Computed values

Task: estimate the scalar-relativistic LDA result for a neutral Li atom interacting with a neutral F atom in vacuum (lowest electronic state found, head-on collision, by centre-of-mass energy) (remark: not checked against measurements).
Answer: distance of closest approach (at 1 eV) 0.997 Å, distance of closest approach (at 3 eV) 0.958 Å, distance of closest approach (at 10 eV) 0.861 Å, distance of closest approach (at 30 eV) 0.704 Å, distance of closest approach (at 100 eV) 0.4555 Å and distance of closest approach (at 300 eV) 0.2929 Å

Q: What does scalar-relativistic MP2 give for a neutral S atom interacting with a neutral Pb atom in vacuum (lowest electronic state found, head-on collision, by centre-of-mass energy) (remark: not checked against measurements; lacks spin-orbit coupling, which matters here)?
A: The distance of closest approach (at 1 eV) is 1.765 Å, the distance of closest approach (at 3 eV) is 1.709 Å, the distance of closest approach (at 10 eV) is 1.577 Å, the distance of closest approach (at 30 eV) is 1.377 Å and the distance of closest approach (at 100 eV) is 1.101 Å.

Task: estimate the scalar-relativistic ωB97M-V result for a neutral Mg atom interacting with a neutral Cd atom in vacuum (lowest electronic state found, head-on collision, by centre-of-mass energy) (remark: not checked against measurements).
Answer: distance of closest approach (at 1 eV) 2.391 Å, distance of closest approach (at 3 eV) 2.027 Å, distance of closest approach (at 10 eV) 1.624 Å, distance of closest approach (at 30 eV) 1.299 Å, distance of closest approach (at 100 eV) 1.008 Å and distance of closest approach (at 300 eV) 0.757 Å

Q: What does scalar-relativistic LDA give for a neutral K atom interacting with a neutral Zr atom in vacuum (lowest electronic state found, head-on collision, by centre-of-mass energy) (remark: not checked against measurements)?
A: The distance of closest approach (at 1000 eV) is 0.556 Å and the distance of closest approach (at 3000 eV) is 0.3811 Å.

Q: What does scalar-relativistic MP2 give for a neutral Li atom interacting with a neutral Rh atom in vacuum (lowest electronic state found, head-on collision, by centre-of-mass energy) (remark: not checked against measurements)?
A: The distance of closest approach (at 1 eV) is 1.419 Å, the distance of closest approach (at 3 eV) is 1.304 Å, the distance of closest approach (at 10 eV) is 1.124 Å, the distance of closest approach (at 30 eV) is 0.928 Å, the distance of closest approach (at 100 eV) is 0.695 Å and the distance of closest approach (at 300 eV) is 0.4968 Å.

Q: What does scalar-relativistic ωB97M-V give for a neutral F atom interacting with a neutral Ga atom in vacuum (lowest electronic state found, head-on collision, by centre-of-mass energy) (remark: not checked against measurements)?
A: The distance of closest approach (at 1 eV) is 1.297 Å, the distance of closest approach (at 3 eV) is 1.259 Å, the distance of closest approach (at 10 eV) is 1.166 Å, the distance of closest approach (at 30 eV) is 1.026 Å, the distance of closest approach (at 100 eV) is 0.822 Å and the distance of closest approach (at 300 eV) is 0.604 Å.

Task: estimate the scalar-relativistic LDA result for an isolated pair of neutral N atoms (lowest electronic state found, head-on collision, by centre-of-mass energy) (remark: not checked against measurements).
Answer: distance of closest approach (at 1000 eV) 0.2182 Å and distance of closest approach (at 3000 eV) 0.1188 Å

Task: estimate the scalar-relativistic CCSD(T) result for a neutral V atom interacting with a neutral Ir atom in vacuum (lowest electronic state found, head-on collision, by centre-of-mass energy) (remark: not checked against measurements).
Answer: distance of closest approach (at 300 eV) 0.847 Å, distance of closest approach (at 1000 eV) 0.636 Å and distance of closest approach (at 3000 eV) 0.4565 Å

Q: What does scalar-relativistic Hartree-Fock give for a neutral Sb atom interacting with a neutral Tl atom in vacuum (lowest electronic state found, head-on collision, by centre-of-mass energy) (remark: not checked against measurements; lacks spin-orbit coupling, which matters here)?
A: The distance of closest approach (at 1 eV) is 2.386 Å, the distance of closest approach (at 3 eV) is 2.166 Å, the distance of closest approach (at 10 eV) is 1.874 Å, the distance of closest approach (at 30 eV) is 1.589 Å and the distance of closest approach (at 100 eV) is 1.295 Å.

Q: What does scalar-relativistic r2SCAN give for a neutral Ru atom interacting with a neutral Au atom in vacuum (lowest electronic state found, head-on collision, by centre-of-mass energy) (remark: not checked against measurements)?
A: The distance of closest approach (at 1000 eV) is 0.738 Å and the distance of closest approach (at 3000 eV) is 0.542 Å.

Q: What does scalar-relativistic ωB97M-V give for an isolated pair of neutral Mn and Cu atoms (lowest electronic state found, head-on collision, by centre-of-mass energy) (remark: not checked against measurements)?
A: The distance of closest approach (at 1 eV) is 1.844 Å, the distance of closest approach (at 3 eV) is 1.691 Å, the distance of closest approach (at 10 eV) is 1.456 Å, the distance of closest approach (at 30 eV) is 1.210 Å, the distance of closest approach (at 100 eV) is 0.945 Å and the distance of closest approach (at 300 eV) is 0.724 Å.

Q: What does scalar-relativistic MP2 give for a neutral Rh atom interacting with a neutral Ta atom in vacuum (lowest electronic state found, head-on collision, by centre-of-mass energy) (remark: not checked against measurements; lacks spin-orbit coupling, which matters here; far from CCSD(T), as second order isn't enough)?
A: The distance of closest approach (at 1 eV) is 1.612 Å, the distance of closest approach (at 3 eV) is 1.577 Å, the distance of closest approach (at 10 eV) is 1.492 Å and the distance of closest approach (at 30 eV) is 1.353 Å.

Task: estimate the scalar-relativistic ωB97M-V result for a neutral Be atom interacting with a neutral Ge atom in vacuum (lowest electronic state found, head-on collision, by centre-of-mass energy) (remark: not checked against measurements).
Answer: distance of closest approach (at 1 eV) 1.647 Å, distance of closest approach (at 3 eV) 1.518 Å, distance of closest approach (at 10 eV) 1.271 Å, distance of closest approach (at 30 eV) 0.977 Å, distance of closest approach (at 100 eV) 0.699 Å and distance of closest approach (at 300 eV) 0.4988 Å

Q: What does scalar-relativistic PBE0 give for a neutral Sc atom interacting with a neutral Nb atom in vacuum (lowest electronic state found, head-on collision, by centre-of-mass energy) (remark: not checked against measurements)?
A: The distance of closest approach (at 1000 eV) is 0.572 Å and the distance of closest approach (at 3000 eV) is 0.3923 Å.

Q: What does scalar-relativistic ωB97M-V give for an isolated pair of neutral Sn and Hg atoms (lowest electronic state found, head-on collision, by centre-of-mass energy) (remark: not checked against measurements)?
A: The distance of closest approach (at 1000 eV) is 0.768 Å and the distance of closest approach (at 3000 eV) is 0.565 Å.

Task: estimate the scalar-relativistic LDA result for a neutral Si atom interacting with a neutral Bi atom in vacuum (lowest electronic state found, head-on collision, by centre-of-mass energy) (remark: not checked against measurements; lacks spin-orbit coupling, which matters here).
Answer: distance of closest approach (at 1 eV) 1.808 Å, distance of closest approach (at 3 eV) 1.737 Å, distance of closest approach (at 10 eV) 1.582 Å, distance of closest approach (at 30 eV) 1.363 Å and distance of closest approach (at 100 eV) 1.080 Å

Q: What does scalar-relativistic LDA give for a neutral Al atom interacting with a neutral Zn atom in vacuum (lowest electronic state found, head-on collision, by centre-of-mass energy) (remark: not checked against measurements)?
A: The distance of closest approach (at 1000 eV) is 0.4559 Å and the distance of closest approach (at 3000 eV) is 0.303 Å.

Task: estimate the scalar-relativistic PBE0 result for an isolated pair of neutral In and Ir atoms (lowest electronic state found, head-on collision, by centre-of-mass energy) (remark: not checked against measurements; lacks spin-orbit coupling, which matters here).
Answer: distance of closest approach (at 1 eV) 1.975 Å, distance of closest approach (at 3 eV) 1.895 Å, distance of closest approach (at 10 eV) 1.732 Å, distance of closest approach (at 30 eV) 1.514 Å and distance of closest approach (at 100 eV) 1.243 Å

Q: What does scalar-relativistic LDA give for a neutral Rb atom interacting with a neutral Ru atom in vacuum (lowest electronic state found, head-on collision, by centre-of-mass energy) (remark: not checked against measurements)?
A: The distance of closest approach (at 1 eV) is 1.861 Å, the distance of closest approach (at 3 eV) is 1.764 Å, the distance of closest approach (at 10 eV) is 1.597 Å, the distance of closest approach (at 30 eV) is 1.390 Å, the distance of closest approach (at 100 eV) is 1.132 Å and the distance of closest approach (at 300 eV) is 0.901 Å.

Task: estimate the scalar-relativistic ωB97M-V result for a neutral Ti atom interacting with a neutral Au atom in vacuum (lowest electronic state found, head-on collision, by centre-of-mass energy) (remark: not checked against measurements).
Answer: distance of closest approach (at 1 eV) 1.917 Å, distance of closest approach (at 3 eV) 1.809 Å, distance of closest approach (at 10 eV) 1.600 Å, distance of closest approach (at 30 eV) 1.364 Å, distance of closest approach (at 100 eV) 1.096 Å and distance of closest approach (at 300 eV) 0.865 Å

Task: estimate the scalar-relativistic ωB97M-V result for an isolated pair of neutral Ge and Kr atoms (lowest electronic state found, head-on collision, by centre-of-mass energy) (remark: not checked against measurements).
Answer: distance of closest approach (at 1000 eV) 0.609 Å and distance of closest approach (at 3000 eV) 0.4231 Å

Q: What does scalar-relativistic LDA give for a neutral F atom interacting with a neutral Zr atom in vacuum (lowest electronic state found, head-on collision, by centre-of-mass energy) (remark: not checked against measurements)?
A: The distance of closest approach (at 1 eV) is 1.341 Å, the distance of closest approach (at 3 eV) is 1.306 Å, the distance of closest approach (at 10 eV) is 1.215 Å, the distance of closest approach (at 30 eV) is 1.062 Å, the distance of closest approach (at 100 eV) is 0.850 Å and the distance of closest approach (at 300 eV) is 0.658 Å.

Task: estimate the scalar-relativistic r2SCAN result for a neutral Br atom interacting with a neutral Ag atom in vacuum (lowest electronic state found, head-on collision, by centre-of-mass energy) (remark: not checked against measurements).
Answer: distance of closest approach (at 1 eV) 1.834 Å, distance of closest approach (at 3 eV) 1.754 Å, distance of closest approach (at 10 eV) 1.594 Å, distance of closest approach (at 30 eV) 1.384 Å, distance of closest approach (at 100 eV) 1.126 Å and distance of closest approach (at 300 eV) 0.900 Å

Task: estimate the scalar-relativistic ωB97M-V result for an isolated pair of neutral Sn and Tl atoms (lowest electronic state found, head-on collision, by centre-of-mass energy) (remark: not checked against measurements).
Answer: distance of closest approach (at 300 eV) 1.034 Å, distance of closest approach (at 1000 eV) 0.773 Å and distance of closest approach (at 3000 eV) 0.568 Å